DFT results

B₆P₅As (Cm, monoclinic), Se-on-P substitution (Se_P) (site 2 of 5), on 1 of 10 sublattice sites / r²SCAN / unit-cell parameter a: 16.85 Å / cell length b: 3.254 Å / unit cell dimension c: 5.649 Å / mean dopant–neighbour distance over the 4 closest atoms: 2.097 Å / ΔV/V (per-atom volumes): 1.579 %
(110) AuZr₃C surface (Cmcm, orthorhombic), thickness t = 12.9 Å / r²SCAN / WF: 3.11 eV
Cd₃Zn₃S₂SeTe₃ (Cm, monoclinic) / Stillinger-Weber (force field) / GH: 28.94 GPa / E_VRH: 75.06 GPa / maximum phonon frequency at Γ (simulation cell): 411.4 cm-1 / ΔE_mix vs. Cm Cd₆S₂SeTe₃ and Cm Zn₆S₂SeTe₃: -4.810 meV atom⁻¹ / Poisson's ratio (Voigt–Reuss–Hill average): 0.297 / vL (polycrystal): 4.294 km s⁻¹
(100) Ni₃PtFe₃ surface (I4mm, tetragonal), thickness t = 3.8 Å / HSE06 / calculated bandgap: 0.00 eV
(0001) Ag₂Pt₇ surface (P-31m, trigonal), thickness t = 20.7 Å / PBEsol / density of states within about 0.2 eV of the Fermi energy: 1.160 states/eV per atom
Zr₃CaN₄ (P6₃/mmc, hexagonal), neutral Zr vacancy (V_Zr) (site 2 of 2), 48-atom supercell, referenced to the pure elements / PBEsol / E_f: 5.27 eV
(0001) GaZn₂Rh surface (P6₃/mmc, hexagonal), thickness t = 7.9 Å / PBEsol (remark: doubtful) / density of states within about 0.2 eV of the Fermi energy: 0.435 states/eV per atom
Ti6BSb2 (P-62m), Hf substituting for Ti (14-fold site), 1 in 18 / PBEsol / density of states within about 0.4 eV of the Fermi energy: 0.674 states/eV per atom
Ga₆Ti₁₀C (P-31m, trigonal), Zn-on-Ga substitution (Zn_Ga), on 1 of 18 sublattice sites / r²SCAN / unit-cell parameter a: 7.584 Å / unit cell dimension c: 5.289 Å / mean dopant–neighbour distance over the 12 closest atoms: 2.832 Å / ΔV/V (per-atom volumes): -0.038 %
Co3PtNi2 (P3m1), (11-20) surface, 7.7 Å film / HSE06 / maximum spin magnetic moment on a single atom: 2.320 μB
(100) BiAgCsCl₆ surface (C2, monoclinic), thickness t = 3.6 Å / HSEsol (remark: doubtful: the cells may differ in a second way, such as a distortion that only some of them made, so their differences needn't come from the stated change) / WF: 6.38 eV
ReIn₆O₁₂ (R-3, rhombohedral), neutral O interstitial (Oᵢ), 38-atom supercell, referenced to the pure elements / r2SCAN+rVV10 (remark: doubtful: it includes the strain energy of another functional's geometry) / E_f: -0.58 eV
In5GaP4As2 (P-4m2), Ge substituting for In (next to 2 As and 2 P), 1 in 10 / HSE06 / calculated largest energy gap near the Fermi level: 0.692 eV / calculated energy of the lowest unoccupied state relative to the highest occupied state: 0.000 eV
MgAl2SnO6 (R3) / PBEsol / conduction-band effective mass: 0.36 mₑ
NbFePb₂O₆ (Amm2, orthorhombic), neutral O vacancy (V_O) (next to 2 Fe), simulation box of 30 atoms / HSE06 (remark: not the ground state) / density of states within about 0.4 eV of the Fermi energy: 0.005 states/eV per atom / total spin magnetic moment of the cell: 13 μB / maximum spin magnetic moment on a single atom: 4.058 μB
BiSn₃Pd₄Ba₂ (P-4m2, tetragonal) / r²SCAN / density of states within about 0.4 eV of the Fermi energy: 0.488 states/eV per atom